Computed values

LiTiRhPb (F-43m), at 10 GPa
functional: HLE16
ne − no: 0.000

Zr4N (Pm-3m)
functional: r2SCAN
N(E) within ~0.2 eV of EF: 0.841 states/eV per atom
orientationally averaged unscreened plasma frequency: 4.446 eV
(ρλ)_avg over directions: 10.79 10⁻¹⁶ Ω m²

TaW4 (R-3m), -1% biaxial strain in the (11-20) plane
functional: EAM (force field)
remark: without LO-TO splitting
maximum zone-center phonon frequency (no LO-TO splitting): 211 1/cm

Ag2CdGeS2Se2 (Fmm2)
functional: HSE06
E_form: -0.41 eV per atom